{"formula": "Mo1 Ni3 Te4", "sg": "P-43m", "xc": "r²SCAN + SOC", "spin-only magnetisation [T]": 0.10}
{"formula": "As1 Ga1 V6", "sg": "Pm-3", "xc": "r²SCAN + SOC", "spin-only magnetisation [T]": 0.13}
{"formula": "NbFe4Au", "sg": "F-43m", "xc": "r²SCAN + SOC", "spin-only magnetisation [T]": 1.23}
{"formula": "perovskite-type YRh3B", "xc": "r²SCAN + SOC", "spin-only magnetisation [T]": 0.07}
{"formula": "Cl6 Fr2 Gd1 Rb1", "sg": "Fm-3m", "xc": "r²SCAN + SOC", "spin-only magnetisation [T]": 0.22}
{"formula": "Ag1 Al1 Cr4 Se8", "sg": "F-43m", "xc": "r²SCAN + SOC", "spin-only magnetisation [T]": 0.46}
{"formula": "ScFe5", "sg": "F-43m", "xc": "r²SCAN + SOC", "spin-only magnetisation [T]": 1.68}
{"formula": "Mn3Ni12Ag", "sg": "P4/mmm", "xc": "r²SCAN + SOC", "spin-only magnetisation [T]": 1.19}
{"formula": "Fe4 Mo1 Nb1", "sg": "F-43m", "xc": "r²SCAN + SOC", "spin-only magnetisation [T]": 1.43}
{"formula": "Cr5 Cu1 S8", "sg": "F-43m", "xc": "r²SCAN + SOC", "spin-only magnetisation [T]": 0.71}
{"formula": "V11Fe", "sg": "Immm", "xc": "r²SCAN + SOC", "spin-only magnetisation [T]": 0.16}
{"formula": "Ir2FeGa", "sg": "Fm-3m", "xc": "r²SCAN + SOC", "spin-only magnetisation [T]": 0.97}
{"formula": "LiGaCr4Se8", "sg": "F-43m", "xc": "r²SCAN + SOC", "spin-only magnetisation [T]": 0.47}
{"formula": "V1 Zn6", "sg": "Fm-3m", "xc": "r²SCAN + SOC", "spin-only magnetisation [T]": 0.19}
{"formula": "La2 Mn2 O7", "sg": "Fd-3m", "xc": "r²SCAN + SOC", "spin-only magnetisation [T]": 0.51}
{"formula": "Fe1 Rh5 Zn4", "sg": "P4/mmm", "xc": "r²SCAN + SOC", "spin-only magnetisation [T]": 0.41}
{"formula": "V2MnCo3Ga2", "sg": "Pn-3m", "xc": "r²SCAN + SOC", "spin-only magnetisation [T]": 0.25}
{"formula": "η-carbide Mo3Mn3C", "xc": "r²SCAN + SOC", "spin-only magnetisation [T]": 0.37}
{"formula": "Ag3 Mn3 S8 V1", "sg": "R-3m", "xc": "r²SCAN + SOC", "spin-only magnetisation [T]": 0.55}
{"formula": "Fe4 Sn1 Ti1", "sg": "F-43m", "xc": "r²SCAN + SOC", "spin-only magnetisation [T]": 1.13}